DFT results

According to PBEsol on r2SCAN+rVV10 geometries, a free-standing (110) film of 6 cation layers cut from rutile (P42/mnm) TiO2 (2×1 cell, bare, doped with 2 In for Ti and 1 O vacancy per 38 Å² cell, dopants in the middle layers) (remark: not checked against measurements) has a solution energy (taking up bixbyite In2O3 and giving off rutile TiO2) of 1.259 eV per In and a vacuum-level step change abs(ΔE$_{vac}$(doped) − ΔE$_{vac}$(undoped)) of 0.22 eV.